Simulation summary

Formula & Case & Theory & ⁶⁹Ga quadrupole coupling constant [MHz] & Site spin magnetisation (Voronoi-cell integration) [electrons] \\
\hline
alpha-GaN & V$_{Ga}$–Ge$_{Ga}$ center, charge 0, spin 1, about C1 symmetry, nucleus: Ga with 4 N at 1.92 to 1.95 Å, 1.93 Å from the atom with the most spin & DD-PBE0 on HSE06 geometries & -11.9 & -0.002 \\